Calculated properties

Crystal; Symmetry; System; Functional; Density of states within about 0.4 eV of the Fermi level [states/eV per atom]
Co2Hf5Sb; Fmmm; point defect Mo_Hf (3-fold site), 1 in every 20 substituted; AM05; 0.987
AgAu2Ca4Pd; R-3m; neutral point defect V_Pd, 32 atoms per supercell; DFT-LDA; 0.587